First-principles data

AuPtPd$_4$ [P4/mmm] | r2SCAN meta-GGA | mean atoms-in-molecules (AIM) basin volume for Pd: 14.8 Å^3 | mean atoms-in-molecules (AIM) basin volume for Pt: 16.3 Å^3 | mean atoms-in-molecules (AIM) basin volume for Au: 17.0 Å^3
Ga$_2$Ca$_2$BaGe$_2$ [Immm] | r2SCAN meta-GGA | mean atoms-in-molecules (AIM) basin volume for Ba: 27.1 Å^3 | mean atoms-in-molecules (AIM) basin volume for Ca: 16.1 Å^3 | mean atoms-in-molecules (AIM) basin volume for Ga: 24.5 Å^3 | mean atoms-in-molecules (AIM) basin volume for Ge: 38.1 Å^3
LaGaF6 [R-3m] | r2SCAN meta-GGA | mean atoms-in-molecules (AIM) basin volume for La: 17.4 Å^3 | mean atoms-in-molecules (AIM) basin volume for Ga: 6.3 Å^3 | mean atoms-in-molecules (AIM) basin volume for F: 12.1 Å^3
Zn$_9$Ag$_2$Sr$_3$ [Immm] | r2SCAN meta-GGA | mean atoms-in-molecules (AIM) basin volume for Sr: 18.8 Å^3 | mean atoms-in-molecules (AIM) basin volume for Ag: 22.8 Å^3 | mean atoms-in-molecules (AIM) basin volume for Zn: 20.1 Å^3
CuAcAsH [P3m1] | r2SCAN meta-GGA | mean atoms-in-molecules (AIM) basin volume for Ac: 23.8 Å^3 | mean atoms-in-molecules (AIM) basin volume for Cu: 14.4 Å^3 | mean atoms-in-molecules (AIM) basin volume for As: 27.0 Å^3 | mean atoms-in-molecules (AIM) basin volume for H: 6.9 Å^3
C11H10O5 [P21] | r2SCAN+rVV10 | mean atoms-in-molecules (AIM) basin volume for C: 8.5 Å^3 | mean atoms-in-molecules (AIM) basin volume for H: 5.3 Å^3 | mean atoms-in-molecules (AIM) basin volume for O: 15.7 Å^3
PbSbO$_2$At [Cmcm] | r2SCAN meta-GGA | mean atoms-in-molecules (AIM) basin volume for Pb: 23.4 Å^3 | mean atoms-in-molecules (AIM) basin volume for Sb: 20.0 Å^3 | mean atoms-in-molecules (AIM) basin volume for O: 14.0 Å^3 | mean atoms-in-molecules (AIM) basin volume for At: 43.7 Å^3
Fe$_2$ZrP$_2$ [I4/mmm] | r2SCAN meta-GGA | mean atoms-in-molecules (AIM) basin volume for Zr: 12.9 Å^3 | mean atoms-in-molecules (AIM) basin volume for Fe: 10.4 Å^3 | mean atoms-in-molecules (AIM) basin volume for P: 14.6 Å^3
Zr$_2$UK$_2$Te$_6$ [C2/m] | r2SCAN+rVV10 | mean atoms-in-molecules (AIM) basin volume for K: 22.6 Å^3 | mean atoms-in-molecules (AIM) basin volume for U: 23.4 Å^3 | mean atoms-in-molecules (AIM) basin volume for Zr: 15.9 Å^3 | mean atoms-in-molecules (AIM) basin volume for Te: 46.5 Å^3
Au$_4$ZrMg$_5$ [P4/mmm] | r2SCAN meta-GGA | mean atoms-in-molecules (AIM) basin volume for Mg: 6.3 Å^3 | mean atoms-in-molecules (AIM) basin volume for Zr: 33.8 Å^3 | mean atoms-in-molecules (AIM) basin volume for Au: 30.0 Å^3
C$_{13}$H$_{10}$O$_3$ [P$\bar{1}$] | r2SCAN+rVV10 | mean atoms-in-molecules (AIM) basin volume for C: 9.4 Å^3 | mean atoms-in-molecules (AIM) basin volume for H: 6.5 Å^3 | mean atoms-in-molecules (AIM) basin volume for O: 15.9 Å^3
V$_4$Bi$_3$LaO$_{16}$ [C222] | r2SCAN meta-GGA | mean atoms-in-molecules (AIM) basin volume for La: 17.6 Å^3 | mean atoms-in-molecules (AIM) basin volume for Bi: 16.3 Å^3 | mean atoms-in-molecules (AIM) basin volume for V: 7.6 Å^3 | mean atoms-in-molecules (AIM) basin volume for O: 15.8 Å^3
Sn$_9$MgLa$_2$ [P4/mmm] | r2SCAN meta-GGA | mean atoms-in-molecules (AIM) basin volume for La: 23.2 Å^3 | mean atoms-in-molecules (AIM) basin volume for Mg: 7.9 Å^3 | mean atoms-in-molecules (AIM) basin volume for Sn: 29.9 Å^3
PdN4H12I8 [P21/m] | r2SCAN+rVV10 | mean atoms-in-molecules (AIM) basin volume for Pd: 18.8 Å^3 | mean atoms-in-molecules (AIM) basin volume for N: 14.1 Å^3 | mean atoms-in-molecules (AIM) basin volume for H: 3.8 Å^3 | mean atoms-in-molecules (AIM) basin volume for I: 46.5 Å^3
Ba$_8$SbP$_4$ [C2/m] | r2SCAN+rVV10 | mean atoms-in-molecules (AIM) basin volume for Ba: 41.9 Å^3 | mean atoms-in-molecules (AIM) basin volume for Sb: 83.4 Å^3 | mean atoms-in-molecules (AIM) basin volume for P: 48.1 Å^3
Al$_2$ZnTi$_9$ [P4/mmm] | r2SCAN meta-GGA | mean atoms-in-molecules (AIM) basin volume for Ti: 14.6 Å^3 | mean atoms-in-molecules (AIM) basin volume for Zn: 21.7 Å^3 | mean atoms-in-molecules (AIM) basin volume for Al: 22.3 Å^3
Fe2GaAl [Pmmm] | r2SCAN meta-GGA | mean atoms-in-molecules (AIM) basin volume for Fe: 14.2 Å^3 | mean atoms-in-molecules (AIM) basin volume for Ga: 14.6 Å^3 | mean atoms-in-molecules (AIM) basin volume for Al: 8.8 Å^3
Ge(NH2)2F2 [C2/m] | r2SCAN+rVV10 | mean atoms-in-molecules (AIM) basin volume for Ge: 6.5 Å^3 | mean atoms-in-molecules (AIM) basin volume for N: 13.3 Å^3 | mean atoms-in-molecules (AIM) basin volume for H: 2.8 Å^3 | mean atoms-in-molecules (AIM) basin volume for F: 13.8 Å^3
Mo2CoRh5 [Amm2] | r2SCAN meta-GGA | mean atoms-in-molecules (AIM) basin volume for Mo: 12.7 Å^3 | mean atoms-in-molecules (AIM) basin volume for Co: 10.9 Å^3 | mean atoms-in-molecules (AIM) basin volume for Rh: 14.7 Å^3
HgP2 [P-3m1] | r2SCAN+rVV10 | mean atoms-in-molecules (AIM) basin volume for Hg: 29.1 Å^3 | mean atoms-in-molecules (AIM) basin volume for P: 19.7 Å^3
La6Fe13Sn [I4/mcm] | r2SCAN meta-GGA | mean atoms-in-molecules (AIM) basin volume for La: 27.4 Å^3 | mean atoms-in-molecules (AIM) basin volume for Fe: 15.2 Å^3 | mean atoms-in-molecules (AIM) basin volume for Sn: 43.1 Å^3
C$_{20}$H$_8$Cl$_2$N$_4$O$_4$ [P2$_1$/c] | r2SCAN+rVV10 | mean atoms-in-molecules (AIM) basin volume for C: 8.9 Å^3 | mean atoms-in-molecules (AIM) basin volume for H: 5.4 Å^3 | mean atoms-in-molecules (AIM) basin volume for O: 17.6 Å^3 | mean atoms-in-molecules (AIM) basin volume for N: 13.6 Å^3 | mean atoms-in-molecules (AIM) basin volume for Cl: 27.8 Å^3
PdCsPS$_4$ [I4/mcm] | r2SCAN+rVV10 | mean atoms-in-molecules (AIM) basin volume for Cs: 37.6 Å^3 | mean atoms-in-molecules (AIM) basin volume for Pd: 23.9 Å^3 | mean atoms-in-molecules (AIM) basin volume for P: 10.7 Å^3 | mean atoms-in-molecules (AIM) basin volume for S: 31.9 Å^3
V$_2$CoSe$_4$ [C2/m] | r2SCAN meta-GGA | mean atoms-in-molecules (AIM) basin volume for Co: 11.5 Å^3 | mean atoms-in-molecules (AIM) basin volume for V: 10.3 Å^3 | mean atoms-in-molecules (AIM) basin volume for Se: 25.0 Å^3